Computed values

LuZn2 in Imma, relaxed using the r2SCAN functional, a the shortest axis and c the longest; r2SCAN + Boltzmann transport with a constant relaxation time (remark: this method missed its lab check on Hall coefficients for a constant mean free path); ordinary low-field Hall coefficient RH for B ∥ a at 295 K (negative for electrons): -1.14 ×10⁻¹⁰ m³/C; weak-field ordinary Hall coefficient at 295 K with the magnetic field along the b axis: 6.06 ×10⁻¹⁰ m³/C; normal Hall coefficient at 295 K in a weak magnetic field parallel to c (negative for n-type conduction): 1.24 ×10⁻¹⁰ m³/C; direction-averaged initial slope dρ_H/dB of the ordinary Hall resistivity at 295 K (negative if electron-like): 2.05 ×10⁻¹⁰ m³/C
pristine Rh(111), Se atom (bonded to 3 Rh of the surface) of reacted H2Se (split into Se (on Rh) and 2 × H (on Rh)), areal coverage of 1.01 per square nanometer; r2SCAN on r2SCAN+rVV10 geometries (remark: other products may be lower); ground-state QTAIM charge of Se: -0.07 e; net Bader charge of the core-ionized selenium atom, core-hole charge included: -0.17 e; screening electrons gained by the adsorbate with the core hole (Bader count, which overstates charge transfer): 1.10
shorted FeCAP made of (111)-oriented Pca21 Hf0.5Zr0.5O2 and Ru(0001) electrodes, 6 cation planes thick, ordered alloy, hcp Ru strained to fit the film, abrupt single-domain model, polarization counted from cubic fluorite, with 1/2 O removed for each outermost cation at its top interface, polarized away from the top interface; LDA on r2SCAN+rVV10 geometries (remark: not checked against measurements); ΔΦBn (top interface, vs. stoichiometric interface): -0.20 eV
an isolated pair of neutral H and Co atoms, lowest electronic state found, relative to the separate atoms; scalar-relativistic MP2 (remark: not checked against measurements; less sure, as one determinant describes the pair poorly); interaction energy ΔE_int at 1.1 Å: -0.259 eV
Ca5CdCu2 in I4/mcm, at the r2SCAN equilibrium geometry; LAK + Boltzmann transport with a constant relaxation time (remark: the same calculation in r2SCAN missed its lab check on Hall coefficients for a constant mean free path; a component's sign depends on the scattering that is assumed); ordinary low-field Hall coefficient RH for B ∥ a at 295 K (negative for electrons): -4.83 ×10⁻¹⁰ m³/C; normal Hall coefficient at 295 K in a weak magnetic field parallel to c (negative for n-type conduction): -3.19 ×10⁻¹⁰ m³/C; direction-averaged initial slope dρ_H/dB of the ordinary Hall resistivity at 295 K (negative if electron-like): -4.29 ×10⁻¹⁰ m³/C
pair of neutral Ru and Ba atoms in vacuum, collision treated classically, repulsive wall only, lowest state found, as a function of relative translational energy; scalar-relativistic ωB97M-V (remark: not checked against measurements); diffusion cross section at 100 eV: 5.16 Å²; diffusion cross section at 300 eV: 3.48 Å²; diffusion cross section at 1000 eV: 1.99 Å²; diffusion cross section at 3000 eV: 1.08 Å²
amorphous In2O3, O atom (bonded to 3 In; 3.32 Å from the defect) at an O vacancy holding one H (charge +1; as H on metal; the missing O was bonded to 3 In; nearest metals In at 1.6 Å, In at 2.2 Å, In at 2.4 Å, In at 3.1 Å and In at 3.8 Å); r2SCAN (remark: not checked against measurements; a learned potential made the glass; includes a lasting rearrangement of the glass; without the cell's charged background, about 0.2 eV higher per unit of positive charge; with the core hole its sign may differ); O 1s BE shift (initial state only) vs. mean O BE of the defect-free film: 0.13 eV; ΔEB(O 1s, initial state) with respect to the same site in the defect-free cell: 0.18 eV
one Mg atom on free-standing graphene with a divacancy rebuilt as three pentagons and three heptagons; rev-vdW-DF2 on r2SCAN+rVV10 geometries (remark: not checked against measurements); through-sheet diffusion barrier from where the atom lands: 6.00 eV
3C-silicon carbide, pair made of oxygen on the carbon site and a missing carbon atom (O_{C}–v_{C}), minimum-energy configuration at every charge state; r2SCAN (remark: not checked against measurements); (+2/+1) CTL above the VBM: 0.95 eV; linear pressure coefficient of ε(+2/+1) − E_VBM: -4 meV/GPa; pressure coefficient of the (+2/+1) transition level relative to the conduction band, as depth below the CBM: 1 meV/GPa
nickel monoaluminide (NiAl) in Pm-3m, substitutional Ti on the Ni sublattice at an anti-phase boundary on (110), fault vector 1/2[1-11], slid laterally off the ideal configuration; r2SCAN (remark: not checked against measurements); E_seg at the site nearest the fault plane, negative for binding: -0.580 eV
interstitial O in a stack of amorphous HfO2 between TaN(001) electrodes, 3.3 Å inside the electrode from interface 1, 8.0×10¹³ per cm²; HSE06 (remark: one site in one model); Bader charge on O: -1.31 e
CH3C(CH3)NH adsorbed on Si-terminated hexagonal MoSi2(10-11); detailed balance with unit sticking on optB88-vdW//rev-vdW-DF2 (remark: the same calculation in rev-vdW-DF2 missed its lab check on binding energies); log10 of the desorption rate constant in s⁻¹ at 200 °C: -0.9; log10 of the desorption rate constant in s⁻¹ at 300 °C: 2.6; log10 of the desorption rate constant in s⁻¹ at 400 °C: 5.0